r2SCAN+U+rVV10 predicts that the (010) monoclinic Na2WOF6 surface in Cm (remark: perhaps lowered by a distortion) has a surface energy of 0.4 J/m2.
r²SCAN gives the (331) cubic LiMnCuAl surface in F-43m a surface energy of 1.4 J/m2.
r²SCAN predicts that the (110) tetragonal Mg2GaSbN4 surface in I-42m (remark: may be polar) has a surface energy of 2.0 J/m2.
r²SCAN gives the (001) tetragonal CoTaO4 surface in P-421m (non-spin-polarized) a surface energy of 1.7 J/m2.
GGA-PBEsol gives the (211) cubic Mg3Ir4Al surface in Im-3m a surface energy of 2.2 J/m2.
r²SCAN gives the (100) surface of sellaite (MgF2) a surface energy of 0.9 J/m2.
r²SCAN predicts that the (110) cubic NiHg surface in Pm-3m (non-spin-polarized) has a surface energy of 1.0 J/m2.
r²SCAN gives the (10-11) rhombohedral Hf2IrAl3 surface in R-3m a surface energy of 2.0 J/m2.
r²SCAN predicts that the (111) tetragonal W5Al3 surface in P4/mmm has a surface energy of 2.3 J/m2.
r²SCAN predicts that the (110) cubic SnO surface in P213 has a surface energy of 0.4 J/m2.
r²SCAN gives the (111) monoclinic YThB5 surface in P21/c a surface energy of 1.6 J/m2.
r2SCAN+rVV10 predicts that the (210) orthorhombic ordered MgTe0.5S0.5 surface in Pna21 has a surface energy of 0.5 J/m2.
r2SCAN+rVV10 gives the (011) surface of Y8CoAl7W8O48 in P1 (no spin) (remark: may be polar) a surface energy of 1.8 J/m2.
r²SCAN gives the (20-1) monoclinic Zr8Tc surface in C2/m a surface energy of 1.7 J/m2.
r²SCAN predicts that the (111) tetragonal RuPtAl2 surface in P4/mmm has a surface energy of 2.0 J/m2.
r2SCAN+rVV10 gives the (011) surface of Al6Sb4Te3 in Imm2 (remark: may be polar) a surface energy of 0.5 J/m2.
r²SCAN predicts that the (20-23) trigonal K4PtHf4O12 surface in P-3m1 has a surface energy of 1.2 J/m2.
r²SCAN predicts that the (102) tetragonal MgGa2SiAs4 surface in I-42m has a surface energy of 0.7 J/m2.
r²SCAN predicts that the (101) monoclinic RbBa3O2 surface in P21/m has a surface energy of 0.1 J/m2.
r²SCAN gives the (100) cubic MgO surface in Fm-3m a surface energy of 1.1 J/m2. Measurements on the (100) surface of MgO (Fm-3m) find a surface energy of 1.2 J/m² (NaCl structure, (100) face, cleavage).
r²SCAN predicts that the (21-30) surface of CaScAsF2 in P63mc has a surface energy of 0.7 J/m2.
r²SCAN gives the (211) surface of ScHfAu2 in Fm-3m a surface energy of 1.5 J/m2.
r²SCAN predicts that the (0001) rhombohedral Gd2Ir3Zn surface in R-3m has a surface energy of 1.7 J/m2.
r²SCAN gives the (010) orthorhombic Zn3FeSe4 surface in Pmm2 a surface energy of 0.4 J/m2.
r2SCAN+rVV10 gives the (100) cubic ordered In0.25Al0.75Sb surface in P-43m a surface energy of 0.9 J/m2.
r²SCAN gives the (001) tetragonal BaTiSi2O7 surface in P4bm (remark: may be polar) a surface energy of 1.1 J/m2.
r2SCAN+rVV10 gives the (110) tetragonal BeAl2SiN4 surface in I-4 (remark: may be polar) a surface energy of 3.1 J/m2.
r²SCAN gives the (0001) hexagonal CsBaSb surface in P-62m a surface energy of 0.3 J/m2.
r²SCAN gives the (11-20) hexagonal ZrNb3O6 surface in P6322 a surface energy of 1.5 J/m2.
r²SCAN gives the (10-1) triclinic Ba2Sc2SnS6 surface in P-1 a surface energy of 0.4 J/m2.
r2SCAN+rVV10 gives the (10-11) trigonal PoTe surface in P3221 a surface energy of 0.4 J/m2.
r²SCAN gives the (0001) rhombohedral Rb2Sn2O3 surface in R-3m (remark: may be polar) a surface energy of 0.5 J/m2.